Calculated properties

An O atom (in CHO2; bonded to C, and to Hf of the surface; one of 2 alike) of reacted HCOOH (split into CHO2 (on Hf) and H (on O)) on hydroxyl-covered monoclinic HfO2(-111) with OH densities of 2.3 nm⁻² (terminal) and 2.3 nm⁻² (bridging) (adsorbate coverage of 0.76 per nm²) was studied in r²SCAN on r²SCAN+rVV10 geometries (remark: other products may be lower), where its Bader charge on O in the ground state equals -1.24 e, its QTAIM charge of O in the presence of the core hole, including the hole's charge equals -0.71 e and its Bader electron gain ΔN of the adsorbate in response to core ionization (overestimates the transferred charge) equals 0.20.